formula; space group; method; theoretical smallest valence-to-conduction band gap at the same k-point [eV]
CuLaO2; R-3m; r2SCAN+D3(BJ); 2.122